| Compound | Symmetry | Theory | Average hole effective mass [m0] |
|---|---|---|---|
| P4S16 | P-1 | r2SCAN+D4, averaged at 300 K | 2.73 |
| BiAcBa2O6 | I4/m, tetragonal | r2SCAN, averaged at 300 K | 1.22 |
| Sn2Mg3P4Te | P1, triclinic | r2SCAN, averaged at 300 K | 0.64 |